Computed values

bixbyite In2O3 (Ia-3), complex of interstitial O and Ti substituting for In, charge +2, spin 1/2, on the In site with 6 O at a mean 2.19 Å, about C1 symmetry, nucleus: In with 6 O at 2.13 to 2.24 Å, 4.94 Å from the atom with the most spin / hybrid DFT (HSE06) (remark: the isotropic part lacks core polarization) / principal ¹¹⁵In hyperfine coupling constant of smallest magnitude -4.47 MHz / ¹¹⁵In A-tensor principal component (middle in magnitude) -5.77 MHz / principal ¹¹⁵In hyperfine coupling constant of largest magnitude -5.89 MHz